Simulation summary

HfO₂ in the antipolar Pbca structure with a cation-site Ti doping level of 6.25%, stress-free, one quasi-random Hf30Ti2O64 cell
functional: r2SCAN+rVV10
remark: not checked against measurements
energy above the polar orthorhombic phase (Pca2_1): -17.3 meV per formula unit

antipolar o-Hf₀.₅Zr₀.₅O₂ (Pbca) with 6.25% Ga cation substitution compensated by 1.56% vacancies on the O sublattice, stress-free, one quasi-random Hf15Zr15Ga2O63 cell
functional: HSE06 on r2SCAN+rVV10 geometries
remark: not checked against measurements
energy above the polar orthorhombic phase (Pca2_1): 4.9 meV per formula unit

monoclinic (P21/c) ZrO2 with Ga on 6.25% of the cation sites and Nb on 6.25% of the cation sites, stress-free, one quasi-random Zr28Ga2Nb2O64 cell
functional: PBEsol
remark: not checked against measurements
energy above the polar orthorhombic phase (Pca2_1): -47.4 meV per formula unit

yttrium and tantalum co-doped Hf₀.₅Zr₀.₅O₂, monoclinic P21/c polymorph, 6.25% and 6.25% of cation sites respectively, stress-free, one quasi-random Hf14Zr14Y2Ta2O64 cell
functional: LDA
remark: not checked against measurements
energy above the polar orthorhombic phase (Pca2_1): -37.9 meV per formula unit

Y,Ti-codoped t-Hf₀.₅Zr₀.₅O₂ (P42/nmc) with 12.5% Y and 6.25% Ti on the cation sublattice and 3.12% of O sites vacant for charge compensation, stress-free, one quasi-random Hf13Zr13Y4Ti2O62 cell
functional: PBEsol
remark: the same calculation in r2SCAN+rVV10 missed its lab check; the tetragonal cell is distorted, and is tetragonal only on average
energy above the polar orthorhombic phase (Pca2_1): -21.3 meV per formula unit

antipolar o-Hf₀.₅Zr₀.₅O₂ (Pbca) with 6.25% Dy cation substitution compensated by 1.56% vacancies on the O sublattice, stress-free, one quasi-random Hf15Zr15Dy2O63 cell
functional: HSE06 on r2SCAN+rVV10 geometries
remark: not checked against measurements
energy above the polar orthorhombic phase (Pca2_1): -6.4 meV per formula unit

antipolar orthorhombic ZrO₂ (space group Pbca) with substitutional molybdenum at 6.25% of cation sites and charge-compensating vacancies at 3.12% of cation sites, stress-free, one quasi-random Zr29Mo2O64 cell
functional: HSE06 on r2SCAN+rVV10 geometries
remark: not checked against measurements
energy above the polar orthorhombic phase (Pca2_1): 4.0 meV per formula unit

Ge-doped antipolar o-Hf₀.₅Zr₀.₅O₂ (Pbca) with Ge on 6.25% of cation sites and 1.56% of O sites vacant without charge compensation, stress-free, one quasi-random Hf15Zr15Ge2O63 cell
functional: HSE06 on r2SCAN+rVV10 geometries
remark: not checked against measurements
energy above the polar orthorhombic phase (Pca2_1): -0.7 meV per formula unit

m-ZrO₂ (space group P21/c) with substitutional Ga at 3.12% and Sc at 3.12% of cation sites plus charge-compensating vacancies at 1.56% of O sites, stress-free, one quasi-random Zr30GaScO63 cell
functional: PBEsol
remark: not checked against measurements
energy above the polar orthorhombic phase (Pca2_1): -49.1 meV per formula unit

antipolar Pbca HfO₂ doped with 6.25 cat.% Ce that successively fills adjacent cation planes perpendicular to the b axis of the polar phase, stress-free, Hf30Ce2O64 cell
functional: r²SCAN
remark: not checked against measurements
energy above the polar orthorhombic phase (Pca2_1): -12.7 meV per formula unit

non-polar orthorhombic (Pbcn) HfO2 with La on 6.25% of the cation sites, Sc on 6.25% of the cation sites and compensating vacancies on 3.12% of the O sites, stress-free, one quasi-random Hf28La2Sc2O62 cell
functional: HSE06 on r2SCAN+rVV10 geometries
remark: not checked against measurements
energy above the polar orthorhombic phase (Pca2_1): 14.6 meV per formula unit

Ge-doped t-Hf₀.₂₅Zr₀.₇₅O₂ (P42/nmc, 6.25% Ge on cation sites), stress-free, one quasi-random Zr23Hf7Ge2O64 cell
functional: r²SCAN
remark: the same calculation in r2SCAN+rVV10 missed its lab check
energy above the polar orthorhombic phase (Pca2_1): -4.6 meV per formula unit

Gd,Si-codoped t-ZrO₂ (P42/nmc) with 12.5% Gd and 6.25% Si on the cation sublattice and 3.12% of O sites vacant for charge compensation, stress-free, one quasi-random Zr26Gd4Si2O62 cell
functional: r2SCAN+rVV10
remark: this method missed its lab check; the polar phase is strongly distorted; the tetragonal cell is distorted, and is tetragonal only on average
energy above the polar orthorhombic phase (Pca2_1): -67.7 meV per formula unit

tetragonal (P42/nmc) Hf0.5Zr0.5O2 with Gd on 6.25% of the cation sites, Sc on 6.25% of the cation sites and compensating vacancies on 3.12% of the O sites, stress-free, one quasi-random Hf14Zr14Gd2Sc2O62 cell
functional: PBEsol
remark: the same calculation in r2SCAN+rVV10 missed its lab check; the polar phase is strongly distorted
energy above the polar orthorhombic phase (Pca2_1): -6.0 meV per formula unit

tetragonal (P42/nmc) Hf0.5Zr0.5O2 with Si on 3.12% of the cation sites and uncompensated vacancies on 1.56% of the O sites, stress-free, one quasi-random Zr16Hf15SiO63 cell
functional: LDA
remark: the same calculation in r2SCAN+rVV10 missed its lab check
energy above the polar orthorhombic phase (Pca2_1): 0.7 meV per formula unit

antipolar o-Hf₀.₅Zr₀.₅O₂ (Pbca) with 6.25% Sm cation substitution compensated by 1.56% vacancies on the O sublattice, stress-free, one quasi-random Hf15Zr15Sm2O63 cell
functional: LDA
remark: not checked against measurements
energy above the polar orthorhombic phase (Pca2_1): -11.1 meV per formula unit

monoclinic HfO₂, space group P21/c, anion-doped with nitrogen (9.38% of anion sites) and containing 4.69% compensating oxygen vacancies, stress-free, Hf32O55N6 cell
functional: PBEsol
remark: not checked against measurements
energy above the polar orthorhombic phase (Pca2_1): -53.3 meV per formula unit

tetragonal (P42/nmc) HfO₂:La with La at a cation-site fraction of 6.25% and compensating V_O at an O-site fraction of 1.56%, stress-free, one quasi-random Hf30La2O63 cell
functional: r2SCAN+rVV10
remark: this method missed its lab check; the tetragonal cell is distorted, and is tetragonal only on average
energy above the polar orthorhombic phase (Pca2_1): 32.9 meV per formula unit

Pbca ZrO₂ doped with 6.25% Y on the cation sublattice, with 1.56% charge-compensating plus 3.12% uncompensated vacancies on the O sublattice, stress-free, one quasi-random Zr30Y2O61 cell
functional: r²SCAN
remark: not checked against measurements
energy above the polar orthorhombic phase (Pca2_1): -3.0 meV per formula unit

In/Ta co-doped orthorhombic Pbcn Hf₀.₅Zr₀.₅O₂ with 3.12% In and 3.12% Ta on the cation sites, stress-free, one quasi-random Hf15Zr15InTaO64 cell
functional: PBEsol
remark: not checked against measurements
energy above the polar orthorhombic phase (Pca2_1): 72.9 meV per formula unit

monoclinic (P21/c) ZrO2 with Te on 12.5% of the cation sites, stress-free, one quasi-random Zr28Te4O64 cell
functional: r2SCAN+rVV10
remark: not checked against measurements
energy above the polar orthorhombic phase (Pca2_1): -30.1 meV per formula unit

tetragonal (P42/nmc) HfO2 with Sn on 25% of the cation sites, stress-free, one quasi-random Hf24Sn8O64 cell
functional: PBEsol
remark: the same calculation in r2SCAN+rVV10 missed its lab check; the tetragonal cell is distorted, and is tetragonal only on average
energy above the polar orthorhombic phase (Pca2_1): 36.3 meV per formula unit

non-polar orthorhombic (Pbcn) HfO2 with La on 6.25% of the cation sites and F on 3.12% of the anion sites, stress-free, one quasi-random Hf30La2O62F2 cell
functional: HSE06 on r2SCAN+rVV10 geometries
remark: not checked against measurements
energy above the polar orthorhombic phase (Pca2_1): -7.8 meV per formula unit

antipolar orthorhombic (Pbca) ZrO2 with Fe on 12.5% of the cation sites and compensating vacancies on 3.12% of the O sites, stress-free, one quasi-random Zr28Fe4O62 cell
functional: r2SCAN+rVV10
remark: not checked against measurements
energy above the polar orthorhombic phase (Pca2_1): 6.0 meV per formula unit

nonpolar orthorhombic Pbcn HfO₂ co-doped with 6.25 cat.% Y and 6.25 cat.% Sc and charge-compensated by vacancies on 3.12% of the oxygen sites, stress-free, one quasi-random Hf28Y2Sc2O62 cell
functional: HSE06 on r2SCAN+rVV10 geometries
remark: not checked against measurements
energy above the polar orthorhombic phase (Pca2_1): 44.7 meV per formula unit

Ga/Nb co-doped orthorhombic Pbcn HfO₂ with 12.5% Ga and 12.5% Nb on the cation sites, stress-free, one quasi-random Hf24Ga4Nb4O64 cell
functional: HSE06 on r2SCAN+rVV10 geometries
remark: not checked against measurements
energy above the polar orthorhombic phase (Pca2_1): -52.4 meV per formula unit

antipolar orthorhombic HfO₂ (space group Pbca) with substitutional molybdenum at 6.25% of cation sites and charge-compensating vacancies at 3.12% of cation sites, stress-free, one quasi-random Hf29Mo2O64 cell
functional: HSE06 on r2SCAN+rVV10 geometries
remark: not checked against measurements
energy above the polar orthorhombic phase (Pca2_1): -3.5 meV per formula unit

lutetium and niobium co-doped ZrO₂, monoclinic P21/c polymorph, 6.25% and 6.25% of cation sites respectively, stress-free, one quasi-random Zr28Lu2Nb2O64 cell
functional: r²SCAN
remark: not checked against measurements
energy above the polar orthorhombic phase (Pca2_1): -46.1 meV per formula unit

antipolar o-ZrO₂ (Pbca) with 18.8% Al cation substitution compensated by 4.69% vacancies on the O sublattice, stress-free, one quasi-random Zr26Al6O61 cell
functional: LDA
remark: not checked against measurements; the polar phase is strongly distorted
energy above the polar orthorhombic phase (Pca2_1): -14.0 meV per formula unit

Sc-doped monoclinic HfO₂ (P21/c) with Sc on 6.25% of cation sites and charge-compensating vacancies on 1.56% of O sites, stress-free, one quasi-random Hf30Sc2O63 cell
functional: r²SCAN
remark: not checked against measurements
energy above the polar orthorhombic phase (Pca2_1): -62.1 meV per formula unit

Si-doped antipolar o-ZrO₂ (Pbca) with Si on 6.25% of cation sites and 1.56% of O sites vacant without charge compensation, stress-free, one quasi-random Zr30Si2O63 cell
functional: r2SCAN+rVV10
remark: not checked against measurements
energy above the polar orthorhombic phase (Pca2_1): 18.0 meV per formula unit

B-doped monoclinic ZrO₂ (P21/c) with B on 6.25% of cation sites and charge-compensating vacancies on 1.56% of O sites, stress-free, one quasi-random Zr30B2O63 cell
functional: HSE06 on r2SCAN+rVV10 geometries
remark: not checked against measurements
energy above the polar orthorhombic phase (Pca2_1): -77.3 meV per formula unit